DFT results

Crystal & Space group & Method & Remark & Total magnetic moment per atom [Bohr magnetons per atom] \\
\hline
Ni6V2O9 & P-31m & PBE0 & the magnetic order is undecided & 0.24 \\